DFT results

Formula  Space group  Case  Method  Remark  Surface energy σ [J m-2]
(100) cubic Zr$_3$N$_4$ surface  -  -  DFT (r2SCAN)  may be polar  2.0
V5O6  P-1  (1-10) surface  DFT (r2SCAN)  -  1.3